{"compound": "Sr2Pd4As3", "space_group": "C2", "system": "neutral B interstitial, 36-atom cell", "method": "r2SCAN", "remark": "doubtful", "N(E) within ~0.4 eV of EF [states/eV per atom]": 0.364}
{"compound": "trigonal Ta₃MoN₂ (tantalum molybdenum nitride)", "space_group": "P3m1, no. 156", "method": "GAM", "N(E) within ~0.4 eV of EF [states/eV per atom]": 0.533}
{"compound": "tetragonal Cr₄Fe₅ intermetallic", "space_group": "I4/mmm, no. 139", "method": "r2SCAN", "N(E) within ~0.4 eV of EF [states/eV per atom]": 0.654, "DOS spin polarization near EF [%]": 20.13, "highest spin moment of any atom [Bohr magnetons]": 2.595}
{"compound": "Ag3Zn3Al2", "space_group": "C2/m", "method": "r2SCAN+rVV10", "N(E) within ~0.4 eV of EF [states/eV per atom]": 0.231}
{"compound": "L12 NbRu3", "space_group": "Pm-3m", "system": "Ir substituting for Nb, 1 in 8", "method": "HSE06", "N(E) within ~0.4 eV of EF [states/eV per atom]": 0.802}
{"compound": "rhombohedral Sc₅N₄ (scandium nitride)", "space_group": "R3̄m, no. 166", "method": "r2SCAN", "N(E) within ~0.4 eV of EF [states/eV per atom]": 0.343}
{"compound": "tetragonal Hf₃Ti₂N₅ (hafnium titanium nitride)", "space_group": "I4/mmm, no. 139", "system": "substitutional Pb impurity at the Hf site (site 2 of 2), site fraction 1/15", "method": "PBEsol", "N(E) within ~0.4 eV of EF [states/eV per atom]": 0.388}
{"compound": "trigonal ZrHfSe₂Te₂", "space_group": "P3m1, no. 156", "system": "neutral vacant Hf site (next to 6 Te), supercell of 48 atoms", "method": "HSE06+D3(BJ)", "remark": "doubtful: the cell, or its vacuum, may be too small for this result", "N(E) within ~0.4 eV of EF [states/eV per atom]": 0.169}
{"compound": "orthorhombic Ag₂Cu₃Al₈ intermetallic", "space_group": "Cmmm, no. 65", "system": "substitutional Zn impurity at the Ag site, site fraction 1/4", "method": "vdW-DF-C09", "N(E) within ~0.4 eV of EF [states/eV per atom]": 0.275}
{"compound": "tetragonal CrIr₂Rh intermetallic", "space_group": "P4/mmm, no. 123", "method": "AM05", "N(E) within ~0.4 eV of EF [states/eV per atom]": 0.853, "DOS spin polarization near EF [%]": 37.51, "highest spin moment of any atom [Bohr magnetons]": 1.691}
{"compound": "trigonal MoVSe₄ (molybdenum vanadium selenide)", "space_group": "P3̄m1, no. 164", "system": "substitutional Ga impurity at the vanadium site, site fraction 1/6", "method": "r2SCAN+D3(BJ)", "N(E) within ~0.4 eV of EF [states/eV per atom]": 0.258, "DOS spin polarization near EF [%]": 30.43, "cell spin magnetic moment [Bohr magnetons]": 5.04, "highest spin moment of any atom [Bohr magnetons]": 1.109}
{"compound": "orthorhombic Pd₆Au₅Al intermetallic", "space_group": "Immm, no. 71", "system": "neutral vacant Pd site (next to 1 Al, 7 Au and 5 Pd), supercell of 24 atoms", "method": "r2SCAN", "N(E) within ~0.4 eV of EF [states/eV per atom]": 0.349}